When Mg5Hg4Sb (P4/mmm) is calculated with r2SCAN+rVV10, the net magnetic moment is 0.0 μB/atom.
We ran r2SCAN+rVV10 on KTa3S6 (R-3) and found that its net magnetic moment is 0.0 μB/atom.
When vacancy-ordered double perovskite Cs2ZrBr6 is calculated with the Bethe-Salpeter equation (on r2SCAN's bands), the binding energy of the lowest singlet exciton by the Bethe-Salpeter equation is 1.415 eV, the height of the first bright exciton above the lowest singlet is 337 meV, the total oscillator strength of the first bright exciton is 1.44 per nm³, the best-polarised oscillator strength of the first bright exciton is 1.4 per nm³ and the height of the lowest singlet exciton above the lowest triplet is 179.1 meV.
We ran r²SCAN on NaLi2(NO3)3 (C2/c) and found that its static dielectric constant is 8.
When NaB2AsO6 (P-31c) is calculated with HSE06, on the structure from r2SCAN, of the electrons alone, at long wavelengths, the birefringence in HSE06 is 0.204 and the refractive index in HSE06 is 1.691.
When CaHf(BO3)2 (R-3) (temperature: 300) is calculated with PET-OMAD, anharmonic (SCPH), static frequency at 300 K (on a structure that the potential relaxed and DFT didn't), the static frequency of the lowest optical mode at Γ at 300 K by SCPH in a learned potential is 149 cm⁻¹.
When ordered Mg0.25Cd0.75Se (P-43m) is calculated with rev-vdW-DF2, the formation energy is -0.7 eV/atom.
We ran PBEsol on LiRuP (P4/nmm) and found that its logarithmic mean energy of the phonons that couple is 19.5 meV and its product of λ and the phonons' mean square energy is 175 meV².
We ran r2SCAN, for one domain at 0 K on Na4Al3Ti3O12Cl (P-43n) and found that its size of the longitudinal piezoelectric coefficient d along c is 0.0 pC/N.
We ran r2SCAN+rVV10 on MoO3·H2O (P21/c) and found that its volume is 10 Å³/atom.
When Lu2CBi (P63/mmc) is calculated with r2SCAN+rVV10, the spin polarisation of the current, negative for the minority spin is 0.0 %, the root-mean-square Fermi velocity is 8.18 10⁵ m/s, the lowest plasma frequency of any direction is 1.24 eV, the resistivity times mean free path is 23.5 10⁻¹⁶ Ω m², the resistivity times mean free path, along the best axis is 16.4 10⁻¹⁶ Ω m² and the resistivity times mean free path, along the worst axis is 175.2 10⁻¹⁶ Ω m².
We ran PBEsol on NaLi2Br3 (Cmc21) and found that its net magnetic moment is 0.0 μB/atom.
When Na5CaSnSb (P-6m2) is calculated with derived from G₀W₀@r2SCAN (with r2SCAN's spin-orbit coupling added), the calculated mismatch between 0.8 eV and the gap by G0W0 with spin-orbit coupling is 0.02 eV.
We ran r²SCAN on ordered MnSe0.5S0.5 (Pmmn) and found that its volume is 18 Å³/atom.
When CdSiSe2S (C2/m) is calculated with r2SCAN with independent particles and HSE06's gap, at 589 nm, the birefringence at 589 nm, if that lies below the direct gap is 0.108 and the refractive index at 589 nm, if that lies below the direct gap is 2.46.
When Cs2Ba2NH3 (R-3m) is calculated with r2SCAN+rVV10, the calculated band gap is 1.1 eV.